Computed values

## TaInO₄ (No. 12), (001) surface plane, 19.9 Å film
DFT-r2SCAN results
surface energy: 1.19 J/m2

## W₂Ta₂SSe₇ (No. 6), Sc-on-W substitution (next to 2 S and 4 Se), 1 in 8
r2SCAN+rVV10 results
lattice constant a: 5.863 Å
lattice constant b: 3.393 Å
lattice constant c: 12.91 Å
mean distance from the doped site to its 6 nearest neighbours: 2.639 Å
change in volume per atom: 1.540 %

## Ta₂NbTi₂C₅ (No. 166), neutral Ti monovacancy, 40-atom cell, from the pure elements
mBEEF results
remark: doubtful: it includes the strain energy of another functional's geometry
formation energy: 7.26 eV

## Al₄V₂Y (No. 139), neutral vanadium monovacancy, 28-atom cell
DFT-r2SCAN results
remark: doubtful
mean outward shift of the defect site's first shell of neighbours: 0.005 Å
largest shift of a host atom: 0.054 Å

## CaSiN₂ (No. 33)
DFT-HSE06 results
theoretical widest gap near the Fermi level: 4.811 eV
theoretical gap between filled and empty levels: 4.811 eV
measured: CaSiN2 (orthorhombic, Pbca): optical gap 4.16 eV (powder, diffuse reflection spectrum)

## Sn₃PdLa₄ (No. 25), neutral Sn-on-La antisite defect (next to 2 La, 2 Pd and 5 Sn), 32-atom cell
HSE03 results
density of states within about 0.4 eV of the Fermi level: 0.720 states/eV per atom

## CsCl-type InPd, Be-on-Pd substitution, 1 in 16
DFT-PBEsol results
remark: doubtful
substitution energy: 2.22 eV

## orthorhombic MgGeN₂ (No. 33), Au-on-Mg substitution, 1 in 8
r2SCAN+rVV10 results
net spin moment of the cell: 1 μB
largest spin moment on one atom: 0.312 μB

## Zn₅SSe₂Te₂ (No. 8), (010) surface plane, 6.1 Å film
DFT-r2SCAN results
electron affinity: 3.51 eV

## MgCaSi₂P₄ (No. 82), (100) surface plane, 6.3 Å film
DFT-PBEsol results
mean distance to the nearest neighbour: 2.329 Å
distance between the film's outermost nuclei: 6.220 Å
shortest distance between two atoms: 2.170 Å

## CuZrGeAs (No. 129)
DFT-PBEsol results
volume: 16.2 Å³/atom

## Cd₄ZnS₅ (No. 82)
DFT-HSE06 results
onset of strong absorption (10 per μm): 3.916 eV
reflectance at 589 nm: 16.48 %
refractive index at 589 nm: 2.367
extinction coefficient at 589 nm: 0.002
refractive index at 193 nm: 2.820
extinction coefficient at 193 nm: 1.058

## HfZnN₂ (No. 122), (110) surface plane, 8.3 Å film
DFT-PBEsol results
ionization energy: 3.99 eV

## SnNi₂Sb (No. 187), (11-20) surface plane, 9.8 Å film
HSE12s results
remark: doubtful: it includes the strain energy of another functional's geometry
surface energy: 1.31 J/m2

## Fe4CoSi (P4/mmm), (110) surface, 7.9 Å film
HISS results
net magnetic moment: 2.19 μB/atom

## HfSbTe (Immm)
SevenNet-0 (machine-learned potential) results
remark: doubtful: it relaxed to a cell whose proportions differ from the given one's by over 8%
shear modulus (Hill average): 21.82 GPa
Young's modulus (Hill average): 59.21 GPa
Poisson's ratio (Hill average): 0.357
longitudinal speed of sound in a polycrystal: 3.267 km/s
transverse speed of sound in a polycrystal: 1.542 km/s
elastic Debye temperature: 174.8 K

## Ni₃PdPt (No. 12), Au-on-Pd substitution, 1 in 6
DFT-r2SCAN results
lattice constant a: 8.472 Å
lattice constant b: 2.659 Å
lattice constant c: 11.44 Å
mean distance from the doped site to its 12 nearest neighbours: 2.714 Å
change in volume per atom: 0.693 %

## MnNb₄Ta₃ (No. 123)
SevenNet-0 (machine-learned potential) results
remark: without LO-TO splitting
highest zone-center phonon frequency: 218 cm-1

## MgZr3Pt2PdAl2 (Amm2), (010) surface, 6.2 Å film
DFT-PBEsol results
surface energy: 2.21 J/m2

## In₇P₆Sb (No. 1)
DFT-HSE06 results
theoretical widest gap near the Fermi level: 0.796 eV
theoretical gap between filled and empty levels: 0.796 eV

## CuZn₇Zr₈ (No. 227), far pair
r2SCAN+SOC results
remark: doubtful
interaction energy of the pair (negative for attraction): 0.085 eV

## AlAg₄Au (No. 65), (010) surface plane, 18.8 Å film
DFT-HSE06 results
density of states within about 0.2 eV of the Fermi level: 0.271 states/eV per atom

## Pt₂Ge (No. 139)
HSE03 results
density of states within about 0.4 eV of the Fermi level: 0.240 states/eV per atom

## PtV₁₁ (No. 71), (001) surface plane, 6.2 Å film
DFT-HSE06 results
remark: doubtful: it includes the strain energy of another functional's geometry
surface energy: 3.27 J/m2

## Cs₃H₂F (No. 71), (001) surface plane, 19.6 Å film
SCAN+rVV10 results
electron affinity: 0.56 eV

## AgInHfS4 (Imma), Cd substituting for In, 1 in 4
vdW-DF2 results
substitution energy: 0.74 eV

## tetragonal CaCl₂
DFT-HSE06 results
theoretical widest gap near the Fermi level: 6.852 eV
theoretical gap between filled and empty levels: 6.852 eV
measured: CaCl2 (Pnnm): band gap 10.5 eV (single crystal, XPS and quantum yield)

## SnGe₃Si₆ (No. 8), neutral Si monovacancy (site 5 of 6), 30-atom cell
DFT-r2SCAN results
mean outward shift of the defect site's first shell of neighbours: -0.549 Å
largest shift of a host atom: 2.091 Å

## Hf2NiSi2 (P4/mbm)
DFT-PBEsol results
volume: 15.3 Å³/atom

## Hf4AlC3 (P63/mmc)
DFT-PBEsol results
bulk modulus: 178 GPa

## Al₂MgO₄ spinel (No. 227), Pt-on-Mg substitution, 1 in 8
DFT-HSE06 results
remark: doubtful: it includes the strain energy of another functional's geometry
substitution energy: 8.58 eV

## GaFrS₂ (No. 15)
DFT-r2SCAN results
volume: 32.6 Å³/atom